free-standing HfO$_2$ slab (parent phase: tetragonal P42/nmc, orientation: (100), cation layers: 8), indexed with a = 3.6 Å, b = 3.6 Å, c = 5.2 Å, coverage of 1 HCl per 37 Å² on each surface / r2SCAN+rVV10 (remark: the same calculation in HSE06 missed its lab check; sensitive to the arrangement of H; the k-mesh can miss a band edge) / IE from the bulk valence band edge (two-face mean) 8.15 eV
a free-standing (201) film of 7 cation layers cut from antipolar orthorhombic (Pbca) ZrO2, indexed on a 10.1 × 5.3 × 5.1 Å cell, bare / one-shot HSE06 on r2SCAN+rVV10 orbitals and geometries (remark: not checked against measurements; the k-mesh can miss a band edge) / VBM depth below the mean vacuum level of the two faces 6.78 eV / χ (mean of both faces) 1.49 eV / theoretical bandgap (counting any surface states) 5.3 eV
vacuum-separated Hf$_{0.5}$Zr$_{0.5}$O$_2$ ($\bar{1}$01) slab containing 8 cation layers and constructed from the monoclinic structure (space group P21/c), alternately stacked Hf and Zr planes, 2 F replacing one O at a coverage of 2 substitution(s) per 35 Å² cell on each face / one-shot HSE06 on r2SCAN+rVV10 orbitals and geometries (remark: this method missed its lab check; the k-mesh can miss a band edge) / IE from the bulk valence band edge (two-face mean) 9.94 eV